Computed values

formula & system & method & remark & result \\
\hline
the product complex of the gas-phase ligand exchange Ga(CH3)2F + Al(CH3)3 → Ga(CH3)3 + Al(CH3)2F & singlet & ωB97X-D3(BJ) & - & S − ΣS(free reactants) at 298 K, 1 bar -185.8 J/(mol K); Hirshfeld charge of the first reactant fragment -0.03 e \\
the reactant complex of the gas-phase insertion Ti(N(CH3)2)2Cl2 + SiCl2 → Ti(N(CH3)2)2(SiCl3)Cl & singlet & ωB97X-D3(BJ) & - & S − ΣS(free reactants) at 298 K, 1 bar -195.2 J/(mol K); r(Ti-Cl) for the shorter additional inter-reactant bond 2.65 Å; Mayer BO (Ti-Cl, shorter additional reactant–reactant bond) 0.39; titanium–chlorine interatomic distance (longer additional reactant–reactant bond) 2.71 Å; Mayer bond order of the longer additional Ti-Cl bond between the two reactants 0.34; Hirshfeld charge of the first reactant fragment -0.01 e \\
the reactant complex of the gas-phase protolysis VCl4 + N2H4 → V(NH2NH)Cl3 + HCl & doublet & ωB97X-D3(BJ) & - & S − ΣS(free reactants) at 298 K, 1 bar -150.2 J/(mol K); Hirshfeld charge of the first reactant fragment -0.25 e; net spin population on the first reactant fragment 1.00 \\
reactant complex of the gas-phase abstraction Rh(MeCp)(chd) + F → Rh(cyclo[CH2CHCHCHCHCH])(MeCp) + HF & doublet; chd: 1,3-cyclohexadiene & ωB97X-D3(BJ) & - & S − ΣS(free reactants) at 298 K, 1 bar -107.4 J/(mol K); Rh–F bond length (additional bond between the reactants) 1.97 Å; bond order (Mayer) of the additional Rh···F bonding interaction between the reactants 0.56; Hirshfeld charge of the first reactant fragment 0.37 e; net spin population on the first reactant fragment 0.94 \\
product complex of the gas-phase abstraction Mo(PhMe)2 + OH → Mo(cyclo[C(CH2)CHCHCHCHCH])(PhMe) + H2O & multiplicity: doublet & ωB97X-D3(BJ) & - & S − ΣS(free reactants) at 298 K, 1 bar -112.4 J/(mol K); Hirshfeld charge of the first reactant fragment 0.16 e; net spin population on the first reactant fragment 1.00 \\
product complex of the gas-phase abstraction NbH3Cp2 + Cl → NbH2Cp2 + HCl & multiplicity: doublet & ωB97X-D3(BJ) & - & S − ΣS(free reactants) at 298 K, 1 bar -97.3 J/(mol K); Hirshfeld charge of the first reactant fragment 0.19 e; net spin population on the first reactant fragment 0.99 \\
gas-phase ligand-exchange intermediate (reactants YCl$_{3}$ + SiH$_{2}$Cl$_{2}$, products YHCl$_{2}$ + SiHCl$_{3}$) & spin singlet, original and newly formed bonds coexisting & ωB97X-D3(BJ) & - & S − ΣS(free reactants) at 298 K, 1 bar -166.6 J/(mol K); Y–Cl bond length (additional bond between the reactants) 2.68 Å; bond order (Mayer) of the additional Y···Cl bonding interaction between the reactants 0.45; Y–Si bond length (additional bond between the reactants) 2.99 Å; bond order (Mayer) of the additional Y···Si bonding interaction between the reactants 0.16; Hirshfeld charge of the first reactant fragment 0.02 e \\
the product complex of the gas-phase abstraction Co(tmeda)Cl2 + NH2 → Co(CH3N(CH3)CH2CHN(CH3)CH3)Cl2 + NH3 & triplet; tmeda: tetramethylethylenediamine & ωB97X-D3(BJ) & spin-contaminated & S − ΣS(free reactants) at 298 K, 1 bar -121.7 J/(mol K); Co–N bond length (additional bond between the reactants) 2.18 Å; bond order (Mayer) of the additional Co···N bonding interaction between the reactants 0.35; Hirshfeld charge of the first reactant fragment -0.06 e; net spin population on the first reactant fragment 1.96 \\